First-principles data

| Formula | Symmetry | Case | Theory | Remark | Result |
|---|---|---|---|---|---|
| a shorted capacitor of polar (Pca21) ZrO2 (001) between Mo(110) electrodes | - | 8 cation planes thick, bcc Mo strained to fit the film, abrupt single-domain model, polarization counted from cubic fluorite, with 1/2 O removed and 1/2 N added for each outermost cation at its top interface, polarized away from the top interface | TASK on r2SCAN+rVV10 geometries | not checked against measurements | out-of-plane E-field in the film (negative if depolarizing) 0.5 MV/cm |
| reaction Si(CH3)2(OC(CF3)(CHC(CF3)(O)))* → hfac* + Si(CH3)2* on Cu(111) | - | hfac: hexafluoroacetylacetonate | harmonic transition-state theory on RPBE//rev-vdW-DF2 | - | decadic logarithm of the forward rate coefficient in s⁻¹ at 200 °C 13.0; decadic logarithm of the forward rate coefficient in s⁻¹ at 300 °C 13.1; decadic logarithm of the forward rate coefficient in s⁻¹ at 400 °C 13.1; log10 of the reverse reaction rate per site in s⁻¹ at unit coverages and 300 °C 9.0 |
| cyclo[C(CHO)CHCHCHCH](ads) on Ir(100) | - | - | optB88-vdW//rev-vdW-DF2 | the same calculation in rev-vdW-DF2 missed its lab check | formation energy w.r.t. H<sub>2</sub>O(g) + CH<sub>4</sub>(g) + H<sub>2</sub>(g) 4.73 eV |
| α-cristobalite SiO<sub>2</sub>(101) surface with 4.9 single silanol groups per nm² | - | loss peak (mostly the C-O stretch of CO bonded to Ru) in the infrared difference spectrum (after less before, reacting groups only, field normal to the surface, 20 cm-1 line width) of the step O-Ru(C5H5)(CO)2* + H2O → O-Ru(OH)(CO)2* + CpH (earlier: RuCpEt(CO)2 binds at O-H and loses Et as C2H6), 1.6 nm² surface cell | r2SCAN+rVV10 | not checked against measurements; the product may have lower forms | decrease in IR intensity per cell (single-line equivalent, matched by peak height) 64 km/mol |
| F adsorbed on clean HfN(100), coverage 4.9 nm⁻² | - | reaction F(g) → F(surface), 0.81 nm² supercell | RPBE//r2SCAN+rVV10 | not checked against measurements; r2SCAN+rVV10's magnetism here may be an artefact | mean energy of reaction for building up this coverage from zero -5.90 eV |
| amorphous In-Ga-Zn oxide (In:Ga:Zn = 1:2:1) | - | O atom (neighbours Ga at 1.80 Å (which has 4 O), Ga at 1.97 Å (5 O), Zn at 2.03 Å (4 O), Zn at 2.49 Å (5 O); 2.17 Å from the defect) at an O vacancy (charge +2; the missing O was bonded to 2 Ga and 2 Zn; nearest metals Ga at 2.1 Å, Zn at 2.2 Å, Zn at 2.5 Å, Ga at 2.6 Å and Ga at 3.4 Å), 1 eV broadening, energy scale calibrated to ZnO's measured peak | r2SCAN with a full core hole | not checked against measurements; a learned potential made the glass | peak absorption cross section at the oxygen K edge (1st peak out of 3) 1.08 Mb; oxygen K-edge photoabsorption cross section at peak 2 of 3 0.82 Mb; absolute height of the 3rd of 3 oxygen K-edge absorption peaks 0.43 Mb |
| nickel disilicide | Fm-3m | Bi-for-Si substitution, Δμ<sub>i</sub> ≤ 0 and vacancy E<sub>f</sub> ≥ 0 as the only bounds on the rich limits, no limits from other compounds | PBEsol on r2SCAN geometries | not checked against measurements | defect formation energy of dissolved Bi, Ni-rich chemical potentials, bulk Bi reference 2.28 eV; defect formation energy of dissolved Bi, Si-rich chemical potentials, bulk Bi reference 2.95 eV |
| diamond-cubic germanium | Fd-3m | O–Al complex (O<sub>i</sub>–Al<sub>Ge</sub>), at the measured lattice, charge -1, Cs symmetry, local vibrational mode: the highest of 4, shared by the defect's Al and O | r2SCAN | - | fraction of the mode's kinetic energy localized on the defect's O atom 0.81; fraction of the mode's kinetic energy localized on the defect's Al atom 0.16; fractional contribution to the mode kinetic energy from a Ge neighbour 1.75 Å away from the O of the defect 0.03; angular deviation from ⟨111⟩ of the motion of the oxygen atom in the defect 4 ° |